First-principles data

tetragonal Ag2CuTaTe4 (P-42m, no. 111), n-type conduction / HSE06 + spin-orbit coupling / Seebeck coefficient (1e+18 cm⁻³ doping, 300 K): -582 μV/K / Seebeck coefficient (1e+19 cm⁻³ doping, 300 K): -385 μV/K / Seebeck coefficient (1e+20 cm⁻³ doping, 300 K): -198 μV/K / Seebeck coefficient (1e+21 cm⁻³ doping, 300 K): -73 μV/K
Li3TaO4 (P2/c), electrons / HSE06 + spin-orbit coupling / Seebeck coefficient (1e+18 cm⁻³ doping, 300 K): -586 μV/K / Seebeck coefficient (1e+19 cm⁻³ doping, 300 K): -391 μV/K / Seebeck coefficient (1e+20 cm⁻³ doping, 300 K): -218 μV/K / Seebeck coefficient (1e+21 cm⁻³ doping, 300 K): -98 μV/K
CuNbN2 (R-3m), holes / HSE06 + spin-orbit coupling / Seebeck coefficient (1e+18 cm⁻³ doping, 300 K): 360 μV/K / Seebeck coefficient (1e+19 cm⁻³ doping, 300 K): 182 μV/K / Seebeck coefficient (1e+20 cm⁻³ doping, 300 K): 78 μV/K / Seebeck coefficient (1e+21 cm⁻³ doping, 300 K): 87 μV/K
trigonal SrGaGeH (P3m1, no. 156), n-type conduction / HSE06 + spin-orbit coupling / Seebeck coefficient (1e+18 cm⁻³ doping, 300 K): -503 μV/K / Seebeck coefficient (1e+19 cm⁻³ doping, 300 K): -307 μV/K / Seebeck coefficient (1e+20 cm⁻³ doping, 300 K): -127 μV/K / Seebeck coefficient (1e+21 cm⁻³ doping, 300 K): -28 μV/K
AgSc(SeO4)2 (C2/m), holes / r2SCAN + spin-orbit coupling (remark: The holes are so heavy that they may hop rather than move in bands, which the calculation assumes) / Seebeck coefficient (1e+18 cm⁻³ doping, 300 K): 727 μV/K / Seebeck coefficient (1e+19 cm⁻³ doping, 300 K): 529 μV/K / Seebeck coefficient (1e+20 cm⁻³ doping, 300 K): 332 μV/K / Seebeck coefficient (1e+21 cm⁻³ doping, 300 K): 146 μV/K
Pr2O2S (P-3m1), holes / r2SCAN + spin-orbit coupling / Seebeck coefficient (1e+18 cm⁻³ doping, 300 K): 565 μV/K / Seebeck coefficient (1e+19 cm⁻³ doping, 300 K): 369 μV/K / Seebeck coefficient (1e+20 cm⁻³ doping, 300 K): 193 μV/K / Seebeck coefficient (1e+21 cm⁻³ doping, 300 K): 72 μV/K
orthorhombic CaCl2 (Pnnm, no. 58), p-type carriers / HSE06 + spin-orbit coupling / Seebeck coefficient (1e+18 cm⁻³ doping, 300 K): 676 μV/K / Seebeck coefficient (1e+19 cm⁻³ doping, 300 K): 480 μV/K / Seebeck coefficient (1e+20 cm⁻³ doping, 300 K): 299 μV/K / Seebeck coefficient (1e+21 cm⁻³ doping, 300 K): 163 μV/K
rutile SnO2, n-type conduction / r2SCAN + spin-orbit coupling / Seebeck coefficient (1e+18 cm⁻³ doping, 300 K): -300 μV/K / Seebeck coefficient (1e+19 cm⁻³ doping, 300 K): -126 μV/K / Seebeck coefficient (1e+20 cm⁻³ doping, 300 K): -33 μV/K
MoO3 (Pna21), holes / r2SCAN + spin-orbit coupling / Seebeck coefficient (1e+18 cm⁻³ doping, 300 K): 788 μV/K / Seebeck coefficient (1e+19 cm⁻³ doping, 300 K): 589 μV/K / Seebeck coefficient (1e+20 cm⁻³ doping, 300 K): 393 μV/K / Seebeck coefficient (1e+21 cm⁻³ doping, 300 K): 204 μV/K
aluminate sodalite Sr4Al6O12S, p-type carriers / HSE06 + spin-orbit coupling (remark: The holes are so heavy that they may hop rather than move in bands, which the calculation assumes) / Seebeck coefficient (1e+18 cm⁻³ doping, 300 K): 802 μV/K / Seebeck coefficient (1e+19 cm⁻³ doping, 300 K): 603 μV/K / Seebeck coefficient (1e+20 cm⁻³ doping, 300 K): 404 μV/K / Seebeck coefficient (1e+21 cm⁻³ doping, 300 K): 200 μV/K
orthorhombic YBO3 (Cmcm, no. 63), p-type carriers / HSE06 + spin-orbit coupling / Seebeck coefficient (1e+18 cm⁻³ doping, 300 K): 710 μV/K / Seebeck coefficient (1e+19 cm⁻³ doping, 300 K): 511 μV/K / Seebeck coefficient (1e+20 cm⁻³ doping, 300 K): 314 μV/K / Seebeck coefficient (1e+21 cm⁻³ doping, 300 K): 124 μV/K
Ag2CdSiSe2S2 (Fmm2), holes / r2SCAN + spin-orbit coupling (remark: The undoped crystal's own electrons and holes change the coefficient by 10 μV/K or more up to 10¹⁸ per cm³ at 900 K, and the second set's often at heavier doping and lower temperature too. Those values hang on the gap, and on giving electrons and holes the same relaxation time. r2SCAN usually makes a gap too narrow. HSE06 gives these bands a gap of 1.54 eV) / Seebeck coefficient (1e+18 cm⁻³ doping, 300 K): 550 μV/K / Seebeck coefficient (1e+19 cm⁻³ doping, 300 K): 354 μV/K / Seebeck coefficient (1e+20 cm⁻³ doping, 300 K): 174 μV/K / Seebeck coefficient (1e+21 cm⁻³ doping, 300 K): 55 μV/K
K2ZrSi3O9 (P63/m), holes / HSE06 + spin-orbit coupling (remark: The holes are so heavy that they may hop rather than move in bands, which the calculation assumes) / Seebeck coefficient (1e+18 cm⁻³ doping, 300 K): 756 μV/K / Seebeck coefficient (1e+19 cm⁻³ doping, 300 K): 558 μV/K / Seebeck coefficient (1e+20 cm⁻³ doping, 300 K): 360 μV/K / Seebeck coefficient (1e+21 cm⁻³ doping, 300 K): 170 μV/K
MgHfN2 (R-3m), holes / r2SCAN + spin-orbit coupling / Seebeck coefficient (1e+18 cm⁻³ doping, 300 K): 526 μV/K / Seebeck coefficient (1e+19 cm⁻³ doping, 300 K): 338 μV/K / Seebeck coefficient (1e+20 cm⁻³ doping, 300 K): 195 μV/K / Seebeck coefficient (1e+21 cm⁻³ doping, 300 K): 80 μV/K
monoclinic Na5Zr2F13 (C2/m, no. 12), n-type conduction / HSE06 + spin-orbit coupling (remark: The electrons are so heavy that they may hop rather than move in bands, which the calculation assumes) / Seebeck coefficient (1e+18 cm⁻³ doping, 300 K): -718 μV/K / Seebeck coefficient (1e+19 cm⁻³ doping, 300 K): -520 μV/K / Seebeck coefficient (1e+20 cm⁻³ doping, 300 K): -322 μV/K / Seebeck coefficient (1e+21 cm⁻³ doping, 300 K): -132 μV/K
triclinic CuC2NH2Br (P-1, no. 2), n-type conduction / r2SCAN + spin-orbit coupling (remark: The undoped crystal's own electrons and holes change the coefficient by 10 μV/K or more up to 10¹⁹ per cm³ at 900 K, and the second set's often at heavier doping and lower temperature too. Those values hang on the gap, and on giving electrons and holes the same relaxation time. r2SCAN usually makes a gap too narrow. HSE06 gives these bands a gap of 2.04 eV) / Seebeck coefficient (1e+18 cm⁻³ doping, 300 K): -686 μV/K / Seebeck coefficient (1e+19 cm⁻³ doping, 300 K): -488 μV/K / Seebeck coefficient (1e+20 cm⁻³ doping, 300 K): -290 μV/K / Seebeck coefficient (1e+21 cm⁻³ doping, 300 K): -97 μV/K
rhombohedral K2Sn(NH2)6 (R-3, no. 148), p-type carriers / HSE06 + spin-orbit coupling (remark: The holes are so heavy that they may hop rather than move in bands, which the calculation assumes) / Seebeck coefficient (1e+18 cm⁻³ doping, 300 K): 777 μV/K / Seebeck coefficient (1e+19 cm⁻³ doping, 300 K): 578 μV/K / Seebeck coefficient (1e+20 cm⁻³ doping, 300 K): 380 μV/K / Seebeck coefficient (1e+21 cm⁻³ doping, 300 K): 184 μV/K
monoclinic SrSeO3 (P21/m, no. 11), p-type carriers / r2SCAN + spin-orbit coupling / Seebeck coefficient (1e+18 cm⁻³ doping, 300 K): 672 μV/K / Seebeck coefficient (1e+19 cm⁻³ doping, 300 K): 474 μV/K / Seebeck coefficient (1e+20 cm⁻³ doping, 300 K): 279 μV/K / Seebeck coefficient (1e+21 cm⁻³ doping, 300 K): 106 μV/K
DyCdGa (P-62m), holes / HSE06 hybrid DFT / Seebeck coefficient (1e+18 cm⁻³ doping, 300 K): -11 μV/K / Seebeck coefficient (1e+19 cm⁻³ doping, 300 K): -11 μV/K / Seebeck coefficient (1e+20 cm⁻³ doping, 300 K): -12 μV/K / Seebeck coefficient (1e+21 cm⁻³ doping, 300 K): 20 μV/K
Mg2SnO4 (Pbam), holes / r2SCAN + spin-orbit coupling / Seebeck coefficient (1e+18 cm⁻³ doping, 300 K): 642 μV/K / Seebeck coefficient (1e+19 cm⁻³ doping, 300 K): 445 μV/K / Seebeck coefficient (1e+20 cm⁻³ doping, 300 K): 260 μV/K / Seebeck coefficient (1e+21 cm⁻³ doping, 300 K): 128 μV/K
monoclinic Li2PbO3 (C2/c, no. 15), n-type conduction / r2SCAN + spin-orbit coupling / Seebeck coefficient (1e+18 cm⁻³ doping, 300 K): -378 μV/K / Seebeck coefficient (1e+19 cm⁻³ doping, 300 K): -190 μV/K / Seebeck coefficient (1e+20 cm⁻³ doping, 300 K): -58 μV/K
rock-salt TmBi, n-type conduction / r2SCAN + spin-orbit coupling (remark: The undoped crystal's own electrons and holes change the coefficient by 10 μV/K or more up to 10²¹ per cm³ at 300 K, up to 10²¹ at 600 K and up to 10²¹ at 900 K, and the second set's often at heavier doping and lower temperature too. Those values hang on the overlap, and on giving electrons and holes the same relaxation time. r2SCAN can close a real gap. In the DFT code and without spin-orbit coupling, HSE06 gives these bands no gap) / Seebeck coefficient (1e+18 cm⁻³ doping, 300 K): -6 μV/K / Seebeck coefficient (1e+19 cm⁻³ doping, 300 K): -6 μV/K / Seebeck coefficient (1e+20 cm⁻³ doping, 300 K): -7 μV/K / Seebeck coefficient (1e+21 cm⁻³ doping, 300 K): -8 μV/K
tetragonal Al2CS (P-4m2, no. 115), p-type carriers / HSE06 + spin-orbit coupling / Seebeck coefficient (1e+18 cm⁻³ doping, 300 K): 447 μV/K / Seebeck coefficient (1e+19 cm⁻³ doping, 300 K): 258 μV/K / Seebeck coefficient (1e+20 cm⁻³ doping, 300 K): 122 μV/K / Seebeck coefficient (1e+21 cm⁻³ doping, 300 K): 93 μV/K
SrAlSi5O2N7 (P1), holes / r2SCAN + spin-orbit coupling / Seebeck coefficient (1e+18 cm⁻³ doping, 300 K): 600 μV/K / Seebeck coefficient (1e+19 cm⁻³ doping, 300 K): 402 μV/K / Seebeck coefficient (1e+20 cm⁻³ doping, 300 K): 212 μV/K / Seebeck coefficient (1e+21 cm⁻³ doping, 300 K): 71 μV/K